{"compound": "AgCuAl3", "space_group": "I4mm", "method": "rev-vdW-DF2", "electronic density of states near the Fermi level (within about 0.2 eV) [states/eV per atom]": 0.336}
{"compound": "BeGaAlSe4", "space_group": "I-4", "system": "+1.6% biaxial strain in the (001) plane", "method": "hybrid DFT (HSE06)", "computed lowest direct bandgap [eV]": 2.644, "strain energy per atom [meV/atom]": 2.782, "mean in-plane stress (negative in compression) [GPa]": 1.211}
{"compound": "Zn4SeSPo2", "space_group": "I-4", "method": "PET-MAD-S 1.6+D3(BJ) (machine-learned potential)", "lowest zone-center optical phonon frequency (negative if imaginary) [cm-1]": 50.60}
{"compound": "Cr6AlGe", "space_group": "Pm-3", "method": "hybrid DFT (HSE06)", "electronic density of states near the Fermi level (within about 0.2 eV) [states/eV per atom]": 0.533, "isotropic shear modulus μ (Hill approximation) [GPa]": 142.3, "isotropic Young's modulus in the Voigt–Reuss–Hill (VRH) scheme [GPa]": 360.3, "C11 [GPa]": 495.2, "C12 [GPa]": 137.0, "C44 [GPa]": 122.0}
{"compound": "K2HfTeO6", "space_group": "Fm-3m", "system": "+2.4% uniaxial strain along [001]", "method": "r2SCAN-L", "strain energy per atom [meV/atom]": 7.143, "longitudinal stress in uniaxial tension (+) or compression (−) [GPa]": 7.529}
{"compound": "MgMnNi4Au2N2", "space_group": "I4/mmm", "method": "r2SCAN+SOC", "remark": "not the ground state", "electronic density of states near the Fermi level (within about 0.4 eV) [states/eV per atom]": 0.496, "maximum spin magnetic moment on a single atom [Bohr magnetons]": 3.510, "largest absolute orbital contribution to an atom's magnetic moment [Bohr magnetons]": 0.016}
{"compound": "CoRh2Pt", "space_group": "I-4m2", "method": "TPSS", "electronic density of states near the Fermi level (within about 0.2 eV) [states/eV per atom]": 1.358, "avg. Fermi velocity v_F [10⁵ m/s]": 3.016, "spin polarisation near the Fermi level [%]": -20.56, "maximum spin magnetic moment on a single atom [Bohr magnetons]": 1.882}
{"compound": "Zr3Te3SSe2", "space_group": "Cm", "method": "r2SCAN+rVV10", "V/N [Å³ per atom]": 28.4}